RPBE on r2SCAN+rVV10 geometries predicts that a shorted capacitor of wurtzite Al0.67Sc0.33N (0001) between W(110) electrodes (8 cation planes thick, ordered alloy with zigzag chains of the rarer cation, bcc W strained to fit the film, abrupt single-domain model, polarized from bottom to top, with one N moved from the film's outermost layer into the electrode at the bottom interface, one per 83 Å², neutral cell) (remark: not checked against measurements) has an energy to move that N into the electrode of 2.18 eV. PBEsol with a finer k-mesh on r2SCAN+rVV10 geometries gives a wurtzite Al₀.₆₇Sc₀.₃₃N(0001) capacitor with short-circuited Ir(111) electrodes (8 cation planes thick, ordered alloy with zigzag chains of the rarer cation, fcc Ir strained to fit the film, abrupt single-domain model, polarized from bottom to top, with one N moved from the film's outermost layer into the electrode at the bottom interface, one per 55 Å², neutral cell) (remark: not checked against measurements) an energy to move that N into the electrode of 2.57 eV. LDA on r2SCAN+rVV10 geometries predicts that a wurtzite Al₀.₆₇Sc₀.₃₃N(0001) capacitor with short-circuited Mo(110) electrodes (8 cation planes thick, ordered alloy with zigzag chains of the rarer cation, bcc Mo strained to fit the film, abrupt single-domain model, polarized from bottom to top, with one N moved from the film's outermost layer into the electrode at the top interface, one per 83 Å², neutral cell) (remark: not checked against measurements) has an energy to move that N into the electrode of 1.49 eV. LDA on r2SCAN+rVV10 geometries gives a wurtzite-phase Al₀.₆₇Sc₀.₃₃N (0001) layer between two grounded Ir-terminated IrAl (001) contacts (8 cation planes thick, ordered alloy with zigzag chains of the rarer cation, CsCl-type IrAl strained to fit the film, abrupt single-domain model, polarized from bottom to top, with one N moved from the film's outermost layer into the electrode at the top interface, one per 83 Å², neutral cell) (remark: not checked against measurements; the electrode is strained by up to 5.7%) an energy to move that N into the electrode of 3.99 eV.